{"compound": "Sn3SiGe4", "space_group": "Pmm2", "method": "LDA", "DOS within ~0.2 eV of EF [states/eV per atom]": 0.094}
{"compound": "AuCu2SbS4", "space_group": "I-42m", "system": "+2% uniaxial strain along [001]", "method": "r²SCAN+SOC", "DOS within ~0.2 eV of EF [states/eV per atom]": 0.106}
{"compound": "Y2N", "space_group": "R-3m", "method": "M11-L", "DOS within ~0.2 eV of EF [states/eV per atom]": 0.575, "avg. Fermi velocity vF [10⁵ m/s]": 3.907}
{"compound": "TiNb2", "space_group": "Cmcm", "method": "HSE", "DOS within ~0.2 eV of EF [states/eV per atom]": 1.000}
{"compound": "L12 PtAu3", "space_group": "Pm-3m", "method": "HSE12s", "DOS within ~0.2 eV of EF [states/eV per atom]": 0.331, "avg. Fermi velocity vF [10⁵ m/s]": 9.290}
{"compound": "LaPdGeC", "space_group": "P4/nmm", "method": "r²SCAN+D3(BJ)-ATM", "DOS within ~0.2 eV of EF [states/eV per atom]": 0.368}
{"compound": "CaLiAl", "space_group": "P-62m", "system": "on the lattice of CaMgAl", "method": "rev-vdW-DF2", "remark": "doubtful", "DOS within ~0.2 eV of EF [states/eV per atom]": 0.984}
{"compound": "NbMoSi4", "space_group": "C2/m", "system": "at 6 GPa", "method": "HSE", "DOS within ~0.2 eV of EF [states/eV per atom]": 0.220}